Computed values

Calculations on the point defect Bi_Y in cubic yttria (6-fold O-coordinated Y site, mean distance 2.28 Å, total magnetic moment 0 μB for q = -2 and 1 μB for q = -3, metastable configuration for q = -3) with r²SCAN (remark: one charge is never the lowest (negative U); one charge would lose its carrier to a band; the host itself traps this carrier about as well; this method missed its lab check) yield a triple acceptor level (2-/3-) above E_v of 4.89 eV and a triple acceptor level (2-/3-) below E_c of -0.22 eV.

With rev-vdW-DF2//r2SCAN+rVV10, we obtain for the reaction N-Ta(NtBu)(NEt2)2* + NH2 → N-Ta(NtBu)(NEt2)(NEtCHMe)* + NH3 (hydrogen abstraction by a radical; following N-H* + Ta(NtBu)(NEt2)3 → N-Ta(NtBu)(NEt2)2* + HNEt2; the grafted Ta is bonded to one N of the surface) on θ-TaN(0001), with a full layer of NH in the places of the next N (lateral cell area of 0.89 nm²) (remark: not checked against measurements; its electronic state is in doubt; the path ends above the lowest product, and the step's own rise may be far lower) a ΔE‡_overall, largest rise from any state to a subsequent one, desorption step included of 0.16 eV.